{"compound": "reaction Mo(CH2CHCH2)Cp(CO)2* → Mo(cyclo[CCHCHCHCH])(CH2CHCH2)(CO)2* + H* on Mo(110) precovered with 9.1 CO per nm²", "system": "1.75 nm² cell", "method": "rev-vdW-DF2", "remark": "this method missed its lab check on clean surfaces' barriers; the barrier may be far too high, as the path may not begin at the reactant's lowest pose; any barrier to entering the layer is left out", "apparent activation barrier, referenced to the gas-phase reactant [eV]": -0.73}
{"compound": "cyclic C(CHCH3)CHCHCHCH adsorbed on the Rh(100) surface", "method": "rev-vdW-DF2", "remark": "this method missed its lab check on binding energies", "G_ads (harmonic), 10 Pa, 200 °C [eV]": -2.59, "G_ads (harmonic), 10 Pa, 300 °C [eV]": -2.29, "G_ads (harmonic), 10 Pa, 400 °C [eV]": -2.00}
{"compound": "AlN", "system": "titanium–lithium defect pair (Ti_Al–Li_Al), charge 0, spin 1/2, about Cs symmetry, nucleus: Al with 4 N at 1.87 to 1.90 Å, 1.89 Å from the atom with the most spin", "method": "r²SCAN on HSE06 geometries", "²⁷Al C_Q [MHz]": 4.23, "site spin magnetisation (Voronoi-cell integration) [electrons]": -0.002}
{"compound": "hydroxylated bixbyite In2O3(111), with 3.4 bridging OH per nm²", "system": "C atom (in C2H6InO; bonded to 3 H and O) of the adsorbed product of the step O-InMe2* + H2O2 → O-InMe(OMe)* + H2O (earlier: InMe3 binds at O-H and loses Me as CH4), coverage 0.56 per nm²", "method": "PBEsol ΔSCF on r²SCAN+rVV10 geometries", "remark": "its lab check passed, but had no case like this; the product may have lower forms", "BE(C 1s) relative to E_vac of the surface prior to adsorption (single-line experimental calibration) [eV]": 290.44}
{"compound": "(2×2) reconstruction of clean GaAs(111)B", "system": "reaction H2O(g) → OH* + H* (dissociative adsorption) at two atoms of one trimer (bare As and bare As), 1.66 nm² cell", "method": "transition-state theory on rev-vdW-DF2//r²SCAN+rVV10", "remark": "r2SCAN+rVV10 missed its lab check on barriers", "log10 of the rate in s⁻¹ per unoccupied site for gas-phase reactant at 1 Torr crossing the barrier at 400 °C": -12.5, "log10 of the rate in s⁻¹ per unoccupied site for gas-phase reactant at 1 Torr crossing the barrier at 550 °C": -9.6, "log10 of the rate in s⁻¹ per unoccupied site for gas-phase reactant at 1 Torr crossing the barrier at 700 °C": -7.6}
{"compound": "Nb in place of one Si atom 3.1 Å below the Ni-terminated δ-Ni2Si(100) surface", "system": "axes b < a < c", "method": "rev-vdW-DF2", "remark": "this method missed its lab check on pure metals; the clean slab may be magnetic", "substitution energy of Nb for Si relative to bulk Nb and bulk Si [eV]": 1.75}
{"compound": "amorphous indium gallium oxide with an atomic In:Ga ratio of 1:2", "system": "O atom (bonded to 1 In and 2 Ga; 3.39 Å from the defect) at an O vacancy (charge +2; the missing O was bonded to 1 In and 3 Ga; nearest metals Ga at 1.8 Å, Ga at 2.3 Å, In at 2.8 Å, Ga at 3.2 Å and Ga at 3.5 Å)", "method": "r2SCAN", "remark": "not checked against measurements; a learned potential made the glass; without the cell's charged background, about 0.2 eV higher per unit of positive charge; with the core hole its sign may differ", "initial-state O 1s core-level binding energy shift relative to the O average in the defect-free film [eV]": 0.21, "ΔE_B(O 1s, initial state) with respect to the same site in the defect-free cell [eV]": -0.14}
{"compound": "gaseous GaHEt", "system": "name: ethylhydridogallium", "method": "binary-encounter-Bethe (BEB) theory on G0W0 levels//ωB97X-D3(BJ)", "remark": "not checked against measurements", "total electron impact ionisation cross-section at 50 eV [Å²]": 9.83, "total electron impact ionisation cross-section at 70 eV [Å²]": 10.2, "total electron impact ionisation cross-section at 100 eV [Å²]": 9.79, "total electron impact ionisation cross-section at 200 eV [Å²]": 7.79, "total electron impact ionisation cross-section at 500 eV [Å²]": 4.73, "total electron impact ionisation cross-section at 1000 eV [Å²]": 2.95}
{"compound": "diamond(100)-(2×1), with one H on each dimer atom, after replacing 4.0 H per nm² by Cl", "system": "reaction H(surface) + HCl(g) → Cl(surface) + H2(g), 1.01 nm² cell", "method": "rev-vdW-DF2//r²SCAN+rVV10", "remark": "r2SCAN+rVV10 missed its lab check on metals", "integral reaction energy at this coverage, averaged from zero coverage [eV]": 0.55, "incremental reaction energy, averaged from 1.0 per nm² up to this coverage [eV]": 0.56}
{"compound": "amorphous phase of In-Ga-Zn-O with 5:1:3 cation stoichiometry", "system": "O atom (neighbours Ga at 1.89 Å (which has 4 O), Zn at 2.02 Å (4 O), In at 2.24 Å (6 O), In at 2.35 Å (5 O); 3.54 Å from the defect) at an O vacancy with one H 3.7 Å away (charge +1; as H on metal; the missing O was bonded to 3 In and 1 Zn; the metals nearest to the vacant site are Zn at 1.6 Å, In at 2.1 Å, In at 2.6 Å, Zn at 3.0 Å and In at 3.0 Å)", "method": "r2SCAN", "remark": "such values missed their lab check; a learned potential made the glass; the sign means little, as η is near 1", "nuclear quadrupole coupling constant C_Q of ¹⁷O [MHz]": 1.27, "asymmetry parameter η of the electric field gradient tensor": 0.80}
{"compound": "beta-Si3N4", "system": "titanium–boron defect pair (Ti_Si–B_Si), in its lowest form at each charge", "method": "DD-r²SCAN", "remark": "not checked against measurements", "relaxation volume ΔV_rel of the 0 charge state [Å³]": 0.0}
{"compound": "AlAs", "system": "nickel replacing aluminum (Ni_Al), neutral, 3 unpaired electrons", "method": "r2SCAN", "Ni off-centering distance d_off [Å]": 0.01}
{"compound": "amorphous phase of In-Ga-Zn-O with 2:1:2 cation stoichiometry", "system": "O atom (bonded to 2 In and 2 Zn; to 2 In and 1 Zn without the defect; 3.46 Å from the defect) at an O vacancy (charge +2; the missing O was bonded to 1 In, 1 Ga and 1 Zn; nearest metals Ga at 1.9 Å, Zn at 2.0 Å, In at 2.6 Å, Ga at 3.3 Å and Ga at 3.3 Å)", "method": "HSE06 on r²SCAN geometries", "remark": "such values missed their lab check; a learned potential made the glass; includes a lasting rearrangement of the glass", "nuclear quadrupole coupling constant C_Q of ¹⁷O [MHz]": -2.07}
{"compound": "cuprite Cu2O", "system": "interstitial hydrogen atom (H_i), net spin 0 μB at charge +1 and 1 μB at charge 0, in a metastable form at charge 0", "method": "HISS", "remark": "one vibration describes it poorly; from an extrapolated curve; such barriers missed their lab check, and real ones can be far lower", "ΔE_b for e⁻ capture (Marcus), initial charge state +1 [eV]": 0.03, "non-radiative hole-capture barrier by Marcus theory, starting from charge state 0 [eV]": 0.32}
{"compound": "amorphous phase of ZrSiO4", "system": "one H2O molecule, at one cell's bottleneck, in a ring of 4 Zr, 3 Si and 7 O atoms, centred 1.6 Å from the nearest atom of the undisturbed glass, closest contact H to O 1.71 Å, at the transition state", "method": "r²SCAN+rVV10", "remark": "a learned potential made the glass; for the intact gas, which may also react with the glass", "rigid-host harmonic ω_max of the guest [1/cm]": 3770, "rigid-host harmonic frequency ω of guest mode 2 (in descending order of frequency) [1/cm]": 3300, "3rd highest harmonic normal-mode frequency of the gas species with the glass network fixed [1/cm]": 1620, "rigid-host harmonic frequency ω of guest mode 4 (in descending order of frequency) [1/cm]": 800, "rigid-host harmonic frequency ω of guest mode 5 (in descending order of frequency) [1/cm]": 620, "rigid-host harmonic frequency ω of guest mode 6 (in descending order of frequency) [1/cm]": 530}
{"compound": "zinc-blende InP", "space_group": "F-43m", "system": "Be on In's site next to S on P's site, charge 0, C3v symmetry, atom: the defect's Be, with 3 P and 1 S as neighbours", "method": "r2SCAN", "largest principal self-force constant with all other atoms frozen [eV/Å²]": 6.39, "on-site IFC (intermediate axis, other atoms fixed) [eV/Å²]": 6.39, "smallest eigenvalue of the on-site force-constant matrix with all other atoms held fixed [eV/Å²]": 2.52}
{"compound": "amorphous phase of In-Ga-Zn-O with 1:2:1 cation stoichiometry", "system": "defect-free", "method": "r²SCAN ΔSCF", "remark": "such values missed their lab check; a learned potential made the glass", "Δ⟨BE(O 1s) − BE(In 3d)⟩ vs crystalline In2O3, max over 8 quenched samples [eV]": 0.31, "1σ scatter of the shift in mean BE(O 1s) − mean BE(In 3d) over 8 quenched structures [eV]": 0.08, "Δ(mean ΔBE O 1s − Zn 2p) vs crystalline ZnO, mean of 8 quenched samples [eV]": -0.27, "change in mean BE difference (O 1s minus Zn 2p) relative to crystalline ZnO, lower extreme of 8 quenched samples [eV]": -0.36, "Δ⟨BE(O 1s) − BE(Zn 2p)⟩ vs crystalline ZnO, max over 8 quenched samples [eV]": -0.18, "1σ scatter of the shift in mean BE(O 1s) − mean BE(Zn 2p) over 8 quenched structures [eV]": 0.06}
{"compound": "reaction of H2O2 with GeH2F(SiH3) in water to give H2O and GeH2F(OSiH3)", "system": "undissociated molecules at 1 mol/L in pure water, no explicit solvent", "method": "ωB97M-V/C-PCM//B3LYP-D4", "remark": "checked against only a few measurements", "Gibbs free energy of reaction at 25 °C [kJ mol⁻¹]": -444.1}
{"compound": "CH3* on Al/Sc-terminated Al3Sc(111) bearing 2.5 pre-adsorbed N,N′-dimethylacetamidinate (Me-amd) ligands per nm²", "system": "2.03 nm² cell, Me-amd: N,N'-dimethylacetamidinate", "method": "optB88-vdW//rev-vdW-DF2", "remark": "the same calculation in rev-vdW-DF2 missed its lab check on clean surfaces", "energy of adsorption (negative = exothermic) [eV]": -2.00}
{"compound": "elementary step Hf(HBr)(NH)Br3* → Hf(NH)Br3* + HBr* on HfN(100) with mixed Hf/N termination", "method": "harmonic transition-state theory on r²SCAN+rVV10//rev-vdW-DF2", "remark": "the same calculation in rev-vdW-DF2 missed its lab check on barriers; freeing the products takes more than this barrier; only an estimate, as no saddle converged; a reactant or product has no intact minimum", "log10 of the rate constant of the forward reaction in s⁻¹ at 200 °C": 9.2, "log10 of the rate constant of the forward reaction in s⁻¹ at 300 °C": 9.8, "log10 of the rate constant of the forward reaction in s⁻¹ at 400 °C": 10.2}
{"compound": "c-BN", "system": "magnesium–carbon defect pair (Mg_B–C_B), charge -2, atom: N with 1 C at 1.41 Å, 2 B at 1.50 to 1.52 Å and 1 Mg at 1.82 Å, 1.4 Å from the defect", "method": "PBEsol ΔSCF on r²SCAN geometries", "remark": "such values missed their lab check", "ΔE_B(N 1s) relative to the perfect crystal [eV]": -1.67}
{"compound": "gaseous GeF4(SMe2)", "system": "name: (dimethyl sulfide)tetrafluorogermanium", "method": "G0W0@ωB97X-D3(BJ)//ωB97X-D3(BJ)", "ionization energy of occupied level 7, counted from the highest, degenerate levels grouped [eV]": 15.2, "ionization energy of occupied level 8, counted from the highest, degenerate levels grouped [eV]": 15.7, "ionization energy of occupied level 9, counted from the highest, degenerate levels grouped [eV]": 16.0, "ionization energy of occupied level 10, counted from the highest, degenerate levels grouped [eV]": 16.1, "ionization energy of occupied level 11, counted from the highest, degenerate levels grouped [eV]": 16.7, "ionization energy of occupied level 12, counted from the highest, degenerate levels grouped [eV]": 16.9}
{"compound": "amorphous phase of In-Ga-Zn-O with 2:3:1 cation stoichiometry", "system": "O atom (neighbours Ga at 1.89 Å (which has 5 O), Zn at 1.99 Å (5 O), In at 2.07 Å (3 O); 2.92 Å from the defect) at an O vacancy holding one H (charge 0; as H on metal; the missing O was bonded to 1 In and 2 Ga; nearest metals Ga at 1.8 Å, Ga at 2.0 Å, In at 2.5 Å, In at 2.6 Å and Ga at 3.5 Å)", "method": "HSE06 on r²SCAN geometries", "remark": "not checked against measurements; a learned potential made the glass; it may ionize in a larger cell; this form is never the stable one in HSE06", "Fermi contact coupling A_iso of ¹⁷O [MHz]": -70.9, "¹⁷O hyperfine tensor eigenvalue closest to zero [MHz]": -63.1, "oxygen-17 principal hyperfine parameter A of intermediate magnitude [MHz]": -63.6, "¹⁷O hyperfine principal value (largest in magnitude) [MHz]": -86.0}
{"compound": "alpha-Al2O3", "space_group": "No. 167", "system": "hydrogen–zirconium defect pair (H_i–Zr_Al), in its lowest form at each charge", "method": "HSE06", "remark": "the supercell may bias an open shell's anisotropy; not checked against measurements", "formation enthalpy change ΔH_f of the defect (q = -1, E_F = E_VBM) at -1.5% hydrostatic volumetric strain [meV]": 384, "formation enthalpy change ΔH_f of the defect (q = -1, E_F = E_VBM) at +1.5% hydrostatic volumetric strain [meV]": -374, "E_form(ε_biax = -2%) − E_form(ε_biax = 0), (001) plane, q = -1, E_F = E_V [meV]": 988, "E_form(ε_biax = +2%) − E_form(ε_biax = 0), (001) plane, q = -1, E_F = E_V [meV]": -1153, "strain-induced shift in formation energy for the lowest-energy defect orientation, uniaxial stress along [100], -1% strain, q = -1, E_F = E_VBM [meV]": 160, "strain-induced shift in formation energy for the lowest-energy defect orientation, uniaxial stress along [100], +1% strain, q = -1, E_F = E_VBM [meV]": -217}
{"compound": "Nb3Al", "space_group": "No. 223", "system": "isolated [110] wire in vacuum, 0.46 nm in diameter,, 7 atoms per repeat, as Al2Nb5", "method": "r2SCAN", "remark": "magnetic here, unlike the bulk, perhaps spuriously", "average relaxation-induced bond strain with respect to the ideal as-cut geometry [%]": -6.1, "max. NW cross-sectional width (nucleus to nucleus) [Å]": 3.9}
{"compound": "amorphous phase of In-Ga-Zn-O with 1:1:2 cation stoichiometry", "system": "Zn atom (bonded to 4 O; 2.66 Å from the defect) at interstitial H (charge -1; as a hydroxyl; nearest metals Zn at 2.2 Å, In at 2.4 Å, Zn at 2.4 Å, Zn at 2.7 Å and Zn at 3.0 Å)", "method": "LAK on r²SCAN geometries", "remark": "such values missed their lab check; a learned potential made the glass; it may ionize in a larger cell; metals trap two of the electrons, and in HSE06 such forms are almost never as stable as charge +1", "nuclear quadrupole coupling constant C_Q of ⁶⁷Zn [MHz]": 23.6}
{"compound": "a free-standing (011) film of 8 cation layers cut from polar orthorhombic (Pca21) Hf0.5Zr0.5O2", "system": "polar axis c, Hf and Zr in alternate planes, with 3 × (O replaced by NH) on each face per 37 Å² cell", "method": "PBEsol on r²SCAN+rVV10 geometries", "remark": "not checked against measurements; it may have no barrier to the lower form; sensitive to the arrangement of H; only metastable", "vacuum level (VL) offset of the +P face with respect to the −P face [eV]": -0.56}
{"compound": "Na adatom on W(110)", "method": "RPBE", "remark": "the same calculation in r2SCAN+rVV10 missed its lab check on metal adatoms", "adsorption energy relative to the free atom (negative = bound) [eV]": -1.980}
{"compound": "hydroxylated monoclinic HfO2(001), with 7.6 bridging OH per nm²", "system": "reaction O-H* + O-SiH3* → (O)2SiH2* + H2 (later ligand exchange; following O-H* + SiH3(NiPr2) → O-SiH3* + HNiPr2; the grafted Si is bonded to one O of the surface), 1.06 nm² cell", "method": "transition-state theory on HSE06-D3(BJ)//r²SCAN+rVV10", "remark": "r2SCAN+rVV10 missed its lab check on barriers; may be largely strain", "log₁₀(k/s⁻¹) for barrier crossing at 100 °C": 1.5, "log₁₀(k/s⁻¹) for barrier crossing at 200 °C": 3.6, "log₁₀(k/s⁻¹) for barrier crossing at 300 °C": 5.0, "log₁₀(k/s⁻¹) for barrier crossing at 400 °C": 6.0}
{"compound": "the reaction C2H5* → CH3CH* + H* on Si-terminated HfSi(210) (axes b < c < a)", "method": "harmonic transition-state theory on rev-vdW-DF2", "remark": "this method missed its lab check on barriers", "log10 of the rate constant of the forward reaction in s⁻¹ at 200 °C": 6.8, "log10 of the rate constant of the forward reaction in s⁻¹ at 300 °C": 7.8, "log10 of the rate constant of the forward reaction in s⁻¹ at 400 °C": 8.5, "log10 of the reverse rate constant in s⁻¹ at 300 °C, per site at unit coverages": 3.9}
{"compound": "TMS-silylated amorphous SiO2 with 2.1 O-SiMe3 and 2.1 OH per nm²", "system": "C atom (in C3H6O2; bonded to 2 H and 2 C) of reacted EtCOOH (turned into C4H9O2 (with CH3 from the slab, on Si)), coverage 0.69 per nm²", "method": "r²SCAN ΔSCF on r²SCAN+rVV10 geometries", "remark": "not checked against measurements; one small patch, and a learned potential made the glass; the surface is metastable, as it has a lower form; other products may be lower", "core-level C 1s binding-energy shift (relative to C bonded to 2 H and 2 C in gaseous EtCOOH) [eV]": -1.85, "initial-state part of the C 1s shift (relative to C bonded to 2 H and 2 C in gaseous EtCOOH) [eV]": -0.89, "final-state (screening) part of the C 1s shift (relative to C bonded to 2 H and 2 C in gaseous EtCOOH) [eV]": -0.96}
{"compound": "H3PO4-assisted hydrolysis of the Si–N bond in the SiCN cluster model SiF3-NHSi(CH3)3 in aqueous solution", "system": "3 further explicit waters, etchant at 1 mol/L, associative path", "method": "LC-ωPBE-D3(BJ)/SMD//B3LYP-D4", "remark": "this method missed its lab check; the change with temperature is unreliable; ωB97M-V's Si-N barriers are far below those from measured etch rates", "log10 k (Eyring, per bond, k in s⁻¹, 80 °C, 1 M etchant)": 3.3, "log10 k (Eyring, per bond, k in s⁻¹, 160 °C, 1 M etchant)": 5.3}